Q: What does RPBE-D3//r²SCAN+rVV10 give for aniline adsorbed on a free monolayer of h-BN (undissociated, 0.74 molecules/nm²) (remark: not checked against measurements)?
A: The energy of adsorption, negative when adsorption is favorable is -0.51 eV.

Task: estimate the PBEsol ΔSCF on r²SCAN+rVV10 geometries result for a Cl atom (bonded to Al; accepting an H bond from N) of intact adsorbed AlMe2Cl on AlN(0001), with NH2 on three in four of the top Al atoms and NH3 on the rest (coverage 1.00 per nm²) (remark: not checked against measurements; the slab has an unscreened polarization field).
Answer: core-level Cl 2p3/2 binding-energy shift (relative to Cl bonded to Al in gaseous AlMe2Cl) -2.87 eV

Task: estimate the r²SCAN+rVV10 result for NiAl(110) slab, initially bare, with F surface coverage of 8.7 atoms per square nanometre (0.92 nm² supercell) (remark: a rebuilt layer, which a real surface needn't reach).
Answer: mean Bader charge before the modification, lifted surface Al bonded to 2 F of the added atoms 2.00 e, mean q_Bader(Al) after modification, lifted surface Al bonded to 2 added F atoms 2.12 e, average pre-modification Al–Ni bond distance over the unbroken backbonds of lifted surface Al coordinated to 2 added F 2.381 Å and average length of the remaining back bonds to Ni on the modified surface, for lifted surface Al binding 2 added F 2.323 Å

Task: estimate the r²SCAN ΔSCF on r²SCAN+rVV10 geometries result for a C atom (bonded to O and Mo, and to O of the surface) of intact adsorbed Mo(CO)6 on pristine monoclinic ZrO2(-111) (0.75 nm⁻² coverage) (remark: its lab check passed, but had no case like this).
Answer: C 1s core-level binding energy (CLBE, from the surface's pre-adsorption vacuum level, aligned to one measured peak) 291.98 eV

Q: What does HSE06 hybrid DFT give for H_i in an W(110)/a-Al2O3/W(110) stack (interface 1, 8.7 Å from the electrode's outermost plane, within the amorphous Al2O3, 8.8×10¹³ per cm²) (remark: one site in one model; a lone defect's would differ; only one void was searched; not checked against measurements)?
A: The E_form (E_F = electrode Fermi level, μ referenced to molecular H2) is 1.29 eV.

Task: estimate the HSE06 ΔSCF on r²SCAN+rVV10 geometries result for a surface Ga atom (bonded to 3 O; 0.4 Å below the surface's top heavy atom; one of 4 alike) of bare β-Ga2O3 (010) surface (remark: its lab check passed, but had no case like this; the surface is metastable, as it has a lower form; its calibration, in a metal, may not carry over).
Answer: Ga 2p3/2 ionization potential (IP, relative to vacuum, aligned to one experimental line) 1123.72 eV

Q: What does ωB97M-V/SMD//B3LYP-D4 with no outer waters give for aqueous [CrF3(OH)(H2O)2]⁻ (octahedral, quartet)?
A: The IAO-derived charge on the chromium atom is 1.58 e, the average intrinsic atomic orbital (IAO) charge per F ligand is -0.73 e, the mean IAO charge of the aqua ligands is 0.12 e, the IAO charge on the hydroxide ligand is -0.64 e, the highest IAO charge on any H atom is 0.430 e and the spin population on Cr is 2.84.

Task: estimate the HSE06 on r²SCAN+rVV10 geometries result for rock salt AlN with In on 8.33% of the cation sites (stress-free, one quasi-random Al44In4N48 cell) (remark: the same calculation in r2SCAN+rVV10 missed its lab check).
Answer: energy difference from the wurtzite phase, E − E_wurtzite 404.7 meV per formula unit

Task: estimate the ωB97M-V//ωB97X-D3(BJ) result for gaseous CoH(chd)⁺ (doublet, rearranged, cation of: (1,3-cyclohexadiene)hydridocobalt) (remark: spin-contaminated).
Answer: electronic energy of the quartet relative to the doublet 0.33 eV

Task: estimate the rev-vdW-DF2//r²SCAN+rVV10 result for GaN(10-10) slab, initially bare, with F surface coverage of 6.1 atoms per square nanometre (0.99 nm² supercell) (remark: a rebuilt layer, which a real surface needn't reach).
Answer: shift of the vacuum level from the unmodified surface, relative to the potential deep in the slab 1.68 eV

Task: estimate the r²SCAN-D4//PBE0-D3(BJ) result for the gas-phase reaction BCl2(NHiPr) → BCl2 + NHiPr (remark: not checked against measurements).
Answer: reaction enthalpy for bond cleavage at 298 K 514.5 kJ/mol

Q: What does HSE06 on r²SCAN geometries give for β-Ga2O3 (C2/m) with substitutional Ge_Ga at a concentration of 1.6×10²¹ cm⁻³ (4.17% of Ga sites) (neutral impurity under periodic boundary conditions, site surrounded by 4 O, site-symmetry group m (C_s), cell held at the undoped r2SCAN lattice, without spin-orbit coupling) (remark: this method missed its lab check; another form is close in energy, and other methods may prefer it)?
A: The conductivity effective mass along a for the undoped host with rigid bands filled to the same electron concentration is 0.482 m_0, the optical (conductivity) effective mass of electrons in the b direction (undoped host, RBA, same carrier density) is 0.460 m_0 and the rigid-band optical effective mass of the undoped host along c* at the same electron density is 0.457 m_0.

Task: estimate the PBEsol ΔSCF on r²SCAN+rVV10 geometries result for a surface Si atom (bonded to 3 O, and to F of the adsorbate; 1.5 Å below the adsorbate-free surface's top heavy atom) beside reacted HfF4 (split into F2Hf (on O) and 2 × F (on Si)) on dried amorphous SiO2, with strained, exposed Si and 1.4 free OH per nm² (coverage 0.69 per nm²) (remark: its lab check passed, but had no case like this; one small patch, and a learned potential made the glass; the surface is metastable, as it has a lower form; other products may be lower).
Answer: Si 2p3/2 core-level binding energy (CLBE, from the surface's pre-adsorption vacuum level, aligned to one measured peak) 109.17 eV and ΔBE(Si 2p3/2) vs. the substrate peak 0.60 eV

Q: What does HSE06 on r²SCAN+rVV10 geometries give for wurtzite-type ZnO ((0001) film, equibiaxial strain -3%, lowest known unconstrained path from this search for polarization switching in 48 f.u.)?
A: The computed VBM–CBM gap (at the transition state) is 2.5 eV.

Task: estimate the transition-state theory on rev-vdW-DF2//r²SCAN+rVV10 result for tricarbonyl(trimethylenemethane)ruthenium adsorbed on a full inhibitor layer of (dimethylamino)trimethylsilane (bound by SiMe3(NMe2) + H* → SiC3H9* + C2H7N; 2.7 per nm²) on a-Al2O3 (7.2 OH/nm²) (1.11 nm² periodic slab, gas held at 10 Pa) (remark: not checked against measurements; one patch of a glass that a learned potential made; the slab has a lower form; with estimated vibrations).
Answer: log₁₀ of the equilibrium fractional surface coverage of the undissociated molecule at 250 °C, reactions excluded -9.0

Task: estimate the r²SCAN with half a core hole result for the O atom (of those within 4 Å) whose 1s level changes most at an O vacancy (charge +2) in amorphous InGaZnO4 of low density (5.53 g/cm³) (remark: such values missed their lab check; a learned potential made the glass; some sites include a lasting rearrangement of the glass).
Answer: O K-edge XAS leading-edge position at a cross section of 0.25 Mb, averaged across 16 absorbing sites, with 1 eV broadening and energies calibrated to the measured ZnO peak 531.68 eV, oxygen K-edge X-ray absorption threshold, lowest of 16 sites, taken where the cross section reaches 0.25 Mb with 1 eV broadening and calibration against the measured peak of ZnO 530.53 eV, highest O K-edge XAS onset energy among 16 sites (at a cross section of 0.25 Mb, broadened by 1 eV, aligned to the experimental ZnO peak) 533.21 eV, SD (1σ) of the O K-edge XANES onset energy over 16 sites 0.80 eV, mean O K-edge centroid energy for 16 sites (528–548 eV window, 1 eV broadening, calibrated against the experimental ZnO peak) 538.64 eV and O K-edge absorption centroid (528–548 eV, 1 eV broadening, calibrated to the measured ZnO peak, minimum over 16 sites) 538.15 eV

Task: estimate the HSE06-D3(BJ)//r²SCAN+rVV10 result for the etch step (*Si)3Si• + COF2(g) → (*Si)3SiF + COF(g) (the dangling bond taking F from COF2) on Si(111), with one F on each top Si atom (1.15 nm² cell) (remark: this method missed its lab check on barriers; semilocal DFT tends to lower or remove radicals' barriers).
Answer: energy barrier from the adsorbed state 1.49 eV, transition-state energy vs. reactants at infinite separation 1.24 eV, reverse barrier height referenced to the adsorbed products 1.60 eV and overall barrier including desorption (largest rise from any state to a later one) 1.49 eV

Q: What does ωB97M-V//ωB97X-D3(BJ) give for gaseous ScF3 (name: scandium trifluoride) (remark: not checked against measurements)?
A: The ionization energy without geometry relaxation is 14.17 eV, the EA (vertical) is 0.72 eV, the adiabatic electron affinity EA_ad is 0.93 eV and the vertical detachment energy (VDE) of the anion is 1.20 eV.

Q: What does DFT-LDA give for polar orthorhombic ZrO2 (space group 29) with a cation-site Te fraction of 6.25% (zero stress, single Zr30Te2O64 SQS cell, homogeneous polarization switching with polar and spacer layers interchanged) (remark: not checked against measurements)?
A: The reaction energy of polarization switching, E_final − E_initial, without dopant rearrangement is 0.0 meV per formula unit and the spontaneous polarisation along c, taken as half the switched charge is 52.2 μC cm⁻².

Task: estimate the B2GP-PLYP-D3(BJ)//ωB97X-D3(BJ) result for the gas-phase dissociative electron attachment e⁻ + PhSH → Ph⁻ + SH (parent molecule: benzenethiol) (remark: not checked against measurements).
Answer: thermodynamic threshold energy at 0 K 2.64 eV

Task: estimate the RPBE//r²SCAN+rVV10 result for the reaction C4H12NSi* + H2O → C4H13NOSi + H* at a full inhibitor layer of bis(dimethylamino)dimethylsilane (bound by SiMe2(NMe2)2 → SiC4H12N* + C2H6N*; 1.1 per nm²) on pristine TiN(100) (surface cell area 1.78 nm²) (remark: r2SCAN+rVV10 missed its lab check on layers' densities and losses).
Answer: ΔE_r for non-interacting reactants going to non-interacting products -0.82 eV

Q: What does r²SCAN+rVV10 give for Ni grown pseudomorphically on Zn(0001) (3 ML coverage)?
A: The electronic work function (EWF) is 4.65 eV, the closest film–substrate contact to Zn, first film layer is 2.50 Å, the Bader charge per atom in the first layer is -0.10 e, the abs(μ_spin) per atom (Hirshfeld, top layer) is 0.85 μ_B and the surface-layer d-band centre with respect to the Fermi level is -1.68 eV.

Task: estimate the scalar-relativistic r²SCAN result for an isolated system of one neutral chromium atom and one neutral osmium atom (lowest-energy spin-unrestricted solution found).
Answer: expectation value of the total spin-squared operator S² at r = 0.3 Å 6.02, expectation value of the total spin-squared operator S² at r = 0.35 Å 6.01, expectation value of the total spin-squared operator S² at r = 0.4 Å 0.00, expectation value of the total spin-squared operator S² at r = 0.45 Å 2.00, expectation value of the total spin-squared operator S² at r = 0.5 Å 6.01 and expectation value of the total spin-squared operator S² at r = 0.6 Å 6.01

Task: estimate the scalar-relativistic CCSD(T) result for an isolated system of one neutral beryllium atom and one neutral gallium atom (lowest-energy spin-unrestricted solution found) (remark: unlike r2SCAN's).
Answer: number of unpaired electrons (n_α − n_β) at r = 1.8 Å 1